DFT results

With r2SCAN with a full core hole, we obtain for an O atom (neighbours Zn at 1.84 Å (which has 4 O), Zn at 1.97 Å (4 O), In at 2.05 Å (5 O)) in amorphous In-Ga-Zn oxide (In:Ga:Zn = 1:1:4) (defect-free, quenched sample 3, 1 eV broadening, energy scale calibrated to ZnO's measured peak) (remark: not checked against measurements; a learned potential made the glass) an O K-edge XANES peak height (absolute cross section, peak 1 of 4) of 0.74 Mb, an O K-edge XAS peak cross-section (peak 2 of 4) of 0.83 Mb, a σ_peak (O K-edge XAS, peak 3 of 4) of 0.66 Mb and an O K-edge XAS peak cross-section (peak 4 of 4) of 0.41 Mb.

Calculations on an O atom (neighbours Ga at 1.85 Å (which has 4 O), Ga at 1.85 Å (4 O), Ga at 2.25 Å (5 O)) in amorphous form of Ga₂O₃ (quenched structure 1, no defects, broadening of 1 eV, energy axis shifted so the ZnO peak matches experiment) with r2SCAN with a full core hole (remark: not checked against measurements; a learned potential made the glass) yield an O K-edge XANES peak height (absolute cross section, peak 1 of 3) of 1.19 Mb, an O K-edge XAS peak cross-section (peak 2 of 3) of 0.89 Mb and a σ_peak (O K-edge XAS, peak 3 of 3) of 0.35 Mb.

With r2SCAN with a full core hole, we obtain for an O atom (of a hydroxyl; neighbours Ga at 1.87 Å (which has 4 O), Zn at 1.98 Å (4 O); H at 0.987 Å; 0.99 Å from the defect) at interstitial H (charge +1; as a hydroxyl; nearest metals Zn at 2.4 Å, Ga at 2.4 Å, In at 2.4 Å, Ga at 2.8 Å and In at 2.8 Å) in amorphous In-Ga-Zn oxide (In:Ga:Zn = 1:2:1) (1 eV broadening, energy scale calibrated to ZnO's measured peak) (remark: not checked against measurements; a learned potential made the glass) an O K-edge XANES peak height (absolute cross section, peak 1 of 2) of 1.52 Mb and an O K-edge XAS peak cross-section (peak 2 of 2) of 0.68 Mb.

Calculations on an O atom (neighbours Zn at 1.85 Å (which has 3 O), Zn at 1.91 Å (4 O), In at 2.08 Å (6 O)) in low-density amorphous InGaZnO₄ (4.75 g/cm³) (quenched structure 2, no defects, broadening of 1 eV, energy axis shifted so the ZnO peak matches experiment) with r2SCAN with a full core hole (remark: not checked against measurements; a learned potential made the glass) yield an O K-edge XANES peak height (absolute cross section, peak 1 of 2) of 0.86 Mb and an O K-edge XAS peak cross-section (peak 2 of 2) of 0.59 Mb.

With r2SCAN with a full core hole, we obtain for an O atom (neighbours Ga at 1.86 Å (which has 5 O), In at 2.10 Å (5 O), In at 2.17 Å (6 O), Ga at 2.31 Å (5 O)) in amorphous In-Ga mixed oxide with a molar In-to-Ga ratio of 1:1 (quenched structure 2, no defects, broadening of 1 eV, energy axis shifted so the ZnO peak matches experiment) (remark: not checked against measurements; a learned potential made the glass) an O K-edge XANES peak height (absolute cross section, peak 1 of 3) of 0.81 Mb, an O K-edge XAS peak cross-section (peak 2 of 3) of 0.81 Mb and a σ_peak (O K-edge XAS, peak 3 of 3) of 1.05 Mb.

With LAK with a full core hole on r2SCAN geometries, we obtain for an O atom (neighbours Ga at 1.83 Å (which has 4 O), Zn at 1.92 Å (4 O), In at 2.12 Å (5 O)) in a-InGaZnO (In:Ga:Zn = 5:1:3) (quenched structure 2, no defects, broadening of 1 eV, energy axis shifted so the ZnO peak matches experiment) (remark: not checked against measurements; a learned potential made the glass) an O K-edge XANES peak height (absolute cross section, peak 1 of 3) of 1.09 Mb, an O K-edge XAS peak cross-section (peak 2 of 3) of 0.91 Mb and a σ_peak (O K-edge XAS, peak 3 of 3) of 0.37 Mb.

Calculations on an O atom (neighbours Zn at 1.99 Å (which has 4 O), In at 2.17 Å (5 O), In at 2.28 Å (6 O), In at 2.38 Å (6 O); 2.6 Å from the defect) at an O vacancy (charge +2; the missing O was bonded to 3 In; nearest metals In at 2.4 Å, In at 2.6 Å, In at 2.9 Å, In at 2.9 Å and Zn at 3.2 Å) in a-InGaZnO (In:Ga:Zn = 10:1:1) (1 eV broadening, energies calibrated against the measured ZnO peak) with LAK with a full core hole on r2SCAN geometries (remark: not checked against measurements; a learned potential made the glass) yield an O K-edge XANES peak height (absolute cross section, peak 1 of 2) of 1.06 Mb and an O K-edge XAS peak cross-section (peak 2 of 2) of 0.68 Mb.

Calculations on an O atom (neighbours Zn at 1.85 Å (which has 4 O), In at 2.13 Å (6 O), In at 2.19 Å (6 O); 3.82 Å from the defect) at an O vacancy (charge 0; the missing O was bonded to 4 In; nearest metals In at 1.7 Å, In at 2.2 Å, In at 2.3 Å, In at 2.6 Å and Zn at 3.1 Å) in amorphous In-Zn mixed oxide with a molar In-to-Zn ratio of 1:1 (1 eV broadening, energies calibrated against the measured ZnO peak) with r2SCAN with half a core hole (remark: not checked against measurements; a learned potential made the glass; includes a lasting rearrangement of the glass) yield an O K-edge XANES peak height (absolute cross section, peak 1 of 4) of 1.02 Mb, an O K-edge XAS peak cross-section (peak 2 of 4) of 0.76 Mb, a σ_peak (O K-edge XAS, peak 3 of 4) of 0.53 Mb and an O K-edge XAS peak cross-section (peak 4 of 4) of 0.55 Mb.

Calculations on an O atom (neighbours Ga at 1.86 Å (which has 4 O), Ga at 1.88 Å (4 O), Ga at 1.89 Å (4 O)) in amorphous In-Ga-Zn oxide (In:Ga:Zn = 1:3:2) (defect-free, quenched sample 4, 1 eV broadening, energy scale calibrated to ZnO's measured peak) with LAK with a full core hole on r2SCAN geometries (remark: not checked against measurements; a learned potential made the glass) yield an O K-edge XANES peak height (absolute cross section, peak 1 of 2) of 1.11 Mb and an O K-edge XAS peak cross-section (peak 2 of 2) of 1.32 Mb.

Calculations on an O atom (neighbours In at 2.11 Å (which has 6 O), In at 2.12 Å (5 O), In at 2.25 Å (5 O), In at 2.26 Å (6 O)) in amorphous In-Ga mixed oxide with a molar In-to-Ga ratio of 3:1 (quenched structure 1, no defects, broadening of 1 eV, energy axis shifted so the ZnO peak matches experiment) with LAK with a full core hole on r2SCAN geometries (remark: not checked against measurements; a learned potential made the glass) yield an O K-edge XANES peak height (absolute cross section, peak 1 of 4) of 1.13 Mb, an O K-edge XAS peak cross-section (peak 2 of 4) of 0.56 Mb, a σ_peak (O K-edge XAS, peak 3 of 4) of 0.59 Mb and an O K-edge XAS peak cross-section (peak 4 of 4) of 0.36 Mb.

With r2SCAN with half a core hole, we obtain for an O atom (neighbours Ga at 1.81 Å (which has 4 O), Zn at 1.92 Å (4 O), In at 2.23 Å (5 O); 3.45 Å from the defect) at an O vacancy (charge 0; the missing O was bonded to 2 In and 2 Zn; nearest metals In at 1.7 Å, In at 2.2 Å, Zn at 2.2 Å, Zn at 2.6 Å and In at 3.4 Å) in a-InGaZnO (In:Ga:Zn = 4:2:3) (1 eV broadening, energies calibrated against the measured ZnO peak) (remark: not checked against measurements; a learned potential made the glass) an O K-edge XANES peak height (absolute cross section, peak 1 of 3) of 1.38 Mb, an O K-edge XAS peak cross-section (peak 2 of 3) of 0.51 Mb and a σ_peak (O K-edge XAS, peak 3 of 3) of 0.49 Mb.

Calculations on an O atom (neighbours In at 2.07 Å (which has 5 O), In at 2.16 Å (6 O), In at 2.20 Å (6 O)) in a-InGaZnO (In:Ga:Zn = 5:1:6) (quenched structure 2, no defects, broadening of 1 eV, energy axis shifted so the ZnO peak matches experiment) with r2SCAN with half a core hole (remark: not checked against measurements; a learned potential made the glass) yield an O K-edge XANES peak height (absolute cross section, peak 1 of 3) of 1.13 Mb, an O K-edge XAS peak cross-section (peak 2 of 3) of 0.94 Mb and a σ_peak (O K-edge XAS, peak 3 of 3) of 0.37 Mb.